| compound | symmetry | case | functional | remark | result |
|---|---|---|---|---|---|
| hexagonal MgRh5 | P-62m | - | HSE | - | calculated band gap 0.0 eV |
| Ca4MgTe5 | Immm | - | revTPSS | doubtful: it includes the strain energy of another functional's geometry | formation energy per atom -1.6 eV atom⁻¹ |
| ZnPbF6 | R-3 | - | AFQMC | - | cohesive energy per atom 3.517 eV atom⁻¹ |
| trigonal LuAu2AgGa2 | P-3m1 | - | TM | - | D(E) averaged from about 0.2 eV below to about 0.2 eV above EF 0.409 states/eV per atom |
| orthorhombic Ca2Mg2AsSe2Cl | Imm2 | - | r²SCAN | without LO-TO splitting | maximum zone-center phonon frequency (no LO-TO splitting) 288 cm^-1 |
| triclinic LaNiO4 | P-1 | +1% [001] uniaxial strain | PET-OMat-S (machine-learned potential) | - | strain energy Es 0.373 meV atom⁻¹; uniaxial stress (tension positive) 0.855 GPa |
| ZrV2B6 | P6/mmm | on the lattice of NbV2B6 | DFT-LDA | - | calculated band gap 0.0 eV |
| tetragonal Na2HgSnS4 | I-4 | - | r²SCAN | - | mean high-frequency relative permittivity 4.590; n∞ (orientational average) 2.143 |